Computed values

Crystal; System; Theory; Remark; Result
H-Ge(100) surface (2×1, 1 H on each dimer atom); etch step (*Ge)2(*GeH)Ge• + CCl4(g) → (*Ge)2(*GeH)GeCl + CCl3(g) (the dangling bond taking Cl from CCl4), periodic slab with a lateral area of 1.28 nm²; transition-state theory on r²SCAN+rVV10; "this method missed its lab check on barriers; semilocal DFT tends to lower or remove radicals' barriers"; "log10 of the elementary-step rate per free surface site in s⁻¹ from the gas at p = 1 Torr and T = 250 °C 4.5; log10 of the elementary-step rate per free surface site in s⁻¹ from the gas at p = 1 Torr and T = 600 °C 3.8"
amorphous SiO2 with 1.4 free OH per nm²; "etch step (*O)2SiF2 + Cl2(g) → (*O)SiClF2 + *OCl (Cl2 breaking the Si-O back bond; once the site has reacted with 1 HF), at the Si that starts bonded to F at 1.58, F at 1.58, O at 1.59 and O at 1.61 Å, whose 1.61 Å bond breaks, 1.45 nm² cell"; transition-state theory on r²SCAN+rVV10; "this method missed its lab check on barriers; a lower path may exist; one patch of a glass that a learned potential made; one site of one small amorphous model; other bonds change too; the surface is metastable, as it has a lower form"; "log10 of the elementary-step rate per free surface site in s⁻¹ from the gas at p = 1 Torr and T = 25 °C -39.5; log10 of the elementary-step rate per free surface site in s⁻¹ from the gas at p = 1 Torr and T = 250 °C -21.6; log10 of the elementary-step rate per free surface site in s⁻¹ from the gas at p = 1 Torr and T = 600 °C -12.0; base-10 logarithm of the first-order rate constant in s⁻¹ for reaction of the adsorbed reactant at 25 °C -35.5; base-10 logarithm of the first-order rate constant in s⁻¹ for reaction of the adsorbed reactant at 250 °C -15.2; base-10 logarithm of the first-order rate constant in s⁻¹ for reaction of the adsorbed reactant at 600 °C -4.5"
(0001) surface of β-Si₃N₄ covered with NH₂ (6.0 nm⁻²) and NH (6.0 nm⁻²); reaction N-H* + Si(NCO)4 → N-Si(NCO)3* + HNCO (first ligand exchange), periodic cell with a 1.50 nm² cross section; transition-state theory on RPBE//r²SCAN+rVV10; r2SCAN+rVV10 missed its lab check on barriers; "common logarithm of the reaction rate in s⁻¹ per open site under 1 Torr of reactant gas at 100 °C -22.7; common logarithm of the reaction rate in s⁻¹ per open site under 1 Torr of reactant gas at 200 °C -18.6; common logarithm of the reaction rate in s⁻¹ per open site under 1 Torr of reactant gas at 300 °C -15.9; common logarithm of the reaction rate in s⁻¹ per open site under 1 Torr of reactant gas at 400 °C -14.0"
rutile SnO₂(110), hydroxylated with 4.7 terminal OH/nm² and 4.7 bridging OH/nm²; "reaction O-InCl2* + H2O → O-InCl(OH)* + HCl (co-reactant's ligand exchange; following O-H* + InCl3 → O-InCl2* + HCl; the grafted In is bonded to one O and one OH of the surface), 1.29 nm² slab cell"; transition-state theory on ωB97M-V//r²SCAN+rVV10; "r2SCAN+rVV10 missed its lab check on barriers; sensitive to the slab's thickness; the products lie above the transition state"; "common logarithm of the barrier-crossing frequency per free site, in s⁻¹, from the gas at 1 Torr and 200 °C -0.6; common logarithm of the barrier-crossing frequency per free site, in s⁻¹, from the gas at 1 Torr and 300 °C -0.2; common logarithm of the barrier-crossing frequency per free site, in s⁻¹, from the gas at 1 Torr and 400 °C 0.1; log₁₀ of the first-order rate constant for reaction from the adsorbed state, in s⁻¹, at 100 °C -1.9; log₁₀ of the first-order rate constant for reaction from the adsorbed state, in s⁻¹, at 200 °C 1.2; log₁₀ of the first-order rate constant for reaction from the adsorbed state, in s⁻¹, at 300 °C 3.2"
Cl-terminated Si₀.₅Ge₀.₅(100)-(2×1) with one Cl per dimer atom; "etch step H(g) → H (on the site's neighbour Si), with none of the surface's bonds parted (the first reaction of H• near the Si-Si back bond of (*Si)2SiCl2; once the site has reacted with 1 Cl2), near the site: one Si that starts bonded to Si at 2.33, Si at 2.35, Si at 2.35 and Ge at 2.41 Å, 1.22 nm² cell"; transition-state theory on HSE06-D3(BJ)//r²SCAN+rVV10; "this method missed its lab check on barriers; another bond may react more easily; includes the strain of a crowded layer; one random arrangement of the alloy; semilocal DFT tends to lower or remove radicals' barriers; the saddle may be that of another motion"; "log10 of the elementary-step rate per free surface site in s⁻¹ from the gas at p = 1 Torr and T = 25 °C 3.0; log10 of the elementary-step rate per free surface site in s⁻¹ from the gas at p = 1 Torr and T = 250 °C 3.9; log10 of the elementary-step rate per free surface site in s⁻¹ from the gas at p = 1 Torr and T = 600 °C 4.5"
Si(001)-(2×1):H surface, apart from the reacting sites; reaction SiCl4(g) → SiCl3* + Cl* (dissociative adsorption) at neighbouring atoms of two dimers in one row (bare Si and bare Si), 2.36 nm² slab cell; transition-state theory on rev-vdW-DF2//r²SCAN+rVV10; r2SCAN+rVV10 missed its lab check on barriers; "common logarithm of the barrier-crossing frequency per free site, in s⁻¹, from the gas at 1 Torr and 400 °C 2.5; common logarithm of the barrier-crossing frequency per free site, in s⁻¹, from the gas at 1 Torr and 600 °C 2.5; common logarithm of the barrier-crossing frequency per free site, in s⁻¹, from the gas at 1 Torr and 800 °C 2.5; common logarithm of the barrier-crossing frequency per free site, in s⁻¹, from the gas at 1 Torr and 1000 °C 2.6; log₁₀ of the first-order rate constant for reaction from the adsorbed state, in s⁻¹, at 400 °C 10.7; log₁₀ of the first-order rate constant for reaction from the adsorbed state, in s⁻¹, at 600 °C 11.1"
hydroxylated cubic bixbyite In₂O₃(111) with 3.4 bridging OH groups per nm²; "reaction O-Sn(OMe)3* + H2O → O-Sn(OH)(OMe)2* + MeOH (co-reactant's ligand exchange; following O-H* + Sn(OMe)4 → O-Sn(OMe)3* + MeOH; the grafted Sn is bonded to two O of the surface), 1.78 nm² slab cell"; transition-state theory on rev-vdW-DF2//r²SCAN+rVV10; "r2SCAN+rVV10 missed its lab check on barriers; the barrier may be largely the molecule's release from another site; the products lie above the transition state"; "common logarithm of the barrier-crossing frequency per free site, in s⁻¹, from the gas at 1 Torr and 300 °C 4.2; common logarithm of the barrier-crossing frequency per free site, in s⁻¹, from the gas at 1 Torr and 400 °C 3.8; log₁₀ of the first-order rate constant for reaction from the adsorbed state, in s⁻¹, at 100 °C 1.9; log₁₀ of the first-order rate constant for reaction from the adsorbed state, in s⁻¹, at 200 °C 4.1; log₁₀ of the first-order rate constant for reaction from the adsorbed state, in s⁻¹, at 300 °C 5.5; log₁₀ of the first-order rate constant for reaction from the adsorbed state, in s⁻¹, at 400 °C 6.5"
pristine InP(110) surface; etch step CH3F(g) → CH3 (on 1 P) + F (on 1 In) (CH3F breaking its C-F bond), lateral cell area of 1.47 nm²; transition-state theory on RPBE//r²SCAN+rVV10; not checked against measurements; "log10 of the gas-surface reaction rate per open site in s⁻¹ at 1 Torr and 25 °C, gas phase as the initial state -12.8; log10 of the gas-surface reaction rate per open site in s⁻¹ at 1 Torr and 250 °C, gas phase as the initial state -6.5; log10 of the gas-surface reaction rate per open site in s⁻¹ at 1 Torr and 600 °C, gas phase as the initial state -2.9"